First-principles data

Calculations on 3R-InSe (+0.75% uniaxial deformation along [11-20]) with PET-MAD-S 1.6+D3(BJ) (machine-learned potential) yield a softest optical mode frequency at q = 0 (negative if unstable) of 36.12 1/cm.
Calculations on SrAu$_{2}$ in P6/mmm, no. 191 with PBE+D3(BJ) yield a softest optical mode frequency at q = 0 (negative if unstable) of 51.58 1/cm.
Calculations on wurtzite BP with LDA yield a softest optical mode frequency at q = 0 (negative if unstable) of 213.0 1/cm and an average high-frequency dielectric constant of 9.152. In experiments on BP (zincblende, F-43m), the electronic permittivity is 8.6.
Calculations on hexagonal-diamond Ge in P6$_{3}$/mmc, no. 194 ((0001) plane strained biaxially by -0.75%) with PBEsol yield a softest optical mode frequency at q = 0 (negative if unstable) of 47.74 1/cm.
With vdW-DF-cx, we obtain for Ba$_{3}$Mo$_{2}$O$_{7}$ in I4/mmm, no. 139 a softest optical mode frequency at q = 0 (negative if unstable) of 76.06 1/cm.
With PET-OMat-S (machine-learned potential), we obtain for TiWNi4 in F-43m a softest optical mode frequency at q = 0 (negative if unstable) of 68.74 1/cm.
With PBE, we obtain for BaSrCd$_{4}$Sb$_{4}$ in P2/m, no. 10 a softest optical mode frequency at q = 0 (negative if unstable) of 40.43 1/cm.
Calculations on BN in P-6m2 (+1% uniaxial strain along [11-20], other dimensions held) with LDA yield a softest optical mode frequency at q = 0 (negative if unstable) of 58.12 1/cm.
With PBE, we obtain for SrHgTe$_{2}$ in R-3m, no. 166 a softest optical mode frequency at q = 0 (negative if unstable) of 35.94 1/cm.
With PET-MAD-S 1.6 (machine-learned potential), we obtain for Li$_{3}$AuI$_{4}$ in I4/mmm, no. 139 a softest optical mode frequency at q = 0 (negative if unstable) of -39.52 1/cm.
With PBE, we obtain for ordered Sn$_{0.5}$Si$_{0.5}$O$_{2}$ in Cmmm, no. 65 ((100) plane strained biaxially by -4.5%) a softest optical mode frequency at q = 0 (negative if unstable) of 149.9 1/cm.
Calculations on SC16 GaAs (external pressure of 1 GPa) with revPBE (remark: doubtful) yield a softest optical mode frequency at q = 0 (negative if unstable) of 59.38 1/cm.
Calculations on MoSeTe in P-6m2, no. 187 with LDA yield a softest optical mode frequency at q = 0 (negative if unstable) of 28.79 1/cm.
With PET-MAD-S 1.6 (machine-learned potential), we obtain for PbZnSe$_{2}$ in R-3m, no. 166 a softest optical mode frequency at q = 0 (negative if unstable) of -29.39 1/cm.
With PBEsol, we obtain for ordered AlP$_{0.5}$As$_{0.5}$ in P3m1, no. 156 ((0001) plane strained biaxially by +1.5%) a softest optical mode frequency at q = 0 (negative if unstable) of 49.46 1/cm, an average high-frequency dielectric constant of 8.994, a static refractive index n(0) averaged over directions of 2.999 and an extraordinary minus ordinary refractive index of -0.032.
With PET-OMat-S (machine-learned potential), we obtain for PbSi$_{3}$C$_{2}$Ge$_{2}$ in Amm2, no. 38 a softest optical mode frequency at q = 0 (negative if unstable) of 32.44 1/cm.
With PBEsol, we obtain for K$_{2}$PdCl$_{4}$ in P4/mmm, no. 123 a softest optical mode frequency at q = 0 (negative if unstable) of 76.91 1/cm.
With r²SCAN, we obtain for L12 LaSn3 in Pm-3m (+1.5% uniaxial strain along [001]) a softest optical mode frequency at q = 0 (negative if unstable) of 35.47 1/cm.
Calculations on alpha-TiNBr (+1.5% (001) biaxial strain, out-of-plane dimension fixed) with PBE+D3(BJ) yield a softest optical mode frequency at q = 0 (negative if unstable) of 67.64 1/cm.
Calculations on gray As in R-3m, no. 166 with PBE yield a softest optical mode frequency at q = 0 (negative if unstable) of 180.4 1/cm.
Calculations on perovskite CsCaCl$_{3}$ ((110) plane strained biaxially by +3%) with PBEsol yield a softest optical mode frequency at q = 0 (negative if unstable) of 25.84 1/cm.
With RPBE, we obtain for In$_{2}$GaAsSb$_{2}$ in P3m1, no. 156 (external pressure of 4.5 GPa) a softest optical mode frequency at q = 0 (negative if unstable) of 29.66 1/cm.
Calculations on InAl$_{5}$P$_{6}$ in P31m, no. 157 with PBE yield a softest optical mode frequency at q = 0 (negative if unstable) of 85.68 1/cm, an average high-frequency dielectric constant of 8.572, a static refractive index n(0) averaged over directions of 2.928 and an extraordinary minus ordinary refractive index of 0.055.
With PET-MAD-S 1.6 (machine-learned potential), we obtain for ordered Ge$_{1.5}$Si$_{1.5}$N$_{4}$ in R3, no. 146 a softest optical mode frequency at q = 0 (negative if unstable) of 177.2 1/cm.